First-principles data

| Formula | Space group | System | Method | Remark | Result | experimental value |
|---|---|---|---|---|---|---|
| HSi3 | P-3m1 | freestanding sheet, 2 ML | WC | - | harmonic mean of the directional hole effective masses 0.216 mₑ | - |
| Ge2Mg3N3P3Si | P31m | - | GGA-PBEsol | - | harmonic mean of the directional hole effective masses 0.352 mₑ; Voigt–Reuss–Hill shear modulus 41.42 GPa; Young's modulus (Voigt–Reuss–Hill average) 106.8 GPa; ω_max(Γ) of the simulation cell 895.6 cm^-1; Poisson's ratio (Voigt–Reuss–Hill average) 0.289; polycrystalline longitudinal sound velocity 6.583 km/s | - |
| WMoS3Se | P3m1 | neutral Se vacancy, 24-atom cell, from the pure elements | LDA | doubtful: it includes the strain energy of another functional's geometry | energy of formation 2.83 eV | - |
| Mg3P2 | P-3m1 | (11-20) slab, 6.2-Å-thick slab | HSE06@PBE | - | electron affinity 3.69 eV | - |
| BiGaO3 | R32 | - | GGA-PBE | - | single-crystal elastic constant C13 99.37 GPa; single-crystal elastic constant C33 177.1 GPa; single-crystal elastic constant C44 36.15 GPa | - |
| Te4Ti5 | I4/m | N_{i}^0, periodic cell with 27 atoms | revTPSS | - | density of states N(E) averaged over approximately EF ± 0.4 eV 0.699 states/eV per atom | - |
| CsCl-type CoSi | Pm-3m | - | MACE-MPA-0 (machine-learned potential) | - | ΔEf -0.44 eV atom⁻¹ | CoSi (FeSi type, P213): formation enthalpy -24 kcal/mol |
| Mg2AsCl | R3m | (11-20) surface, 8.7 Å film | LAK | doubtful: it includes the strain energy of another functional's geometry | specific surface energy 0.39 J m-2 | - |
| CuAl3 | R-3m | - | GGA-PBEsol | - | V/N 14.8 Å³/atom | - |
| AlIn2GaN4 | Cm | - | PET-OMAD-S (machine-learned potential) | - | ΔEf -0.47 eV atom⁻¹ | - |
| Li3Cl2I | I4/mmm | - | LDA | - | bulk modulus B 32 GPa | - |
| BIn5N6 | Cm | In_{i}^0, 36-atom simulation cell, with respect to the elemental phases | PET-OMat-S (machine-learned potential) | - | energy of formation 3.54 eV | - |